DFT results

orthorhombic RhPt₂Zn (Cmmm)
functional: HSE06 hybrid DFT
remark: without LO-TO splitting
top zone-centre optical mode: 233 1/cm

orthorhombic Ga₂AlNSb₂ (Imm2)
functional: r2SCAN meta-GGA
theoretical band gap: 0.00 eV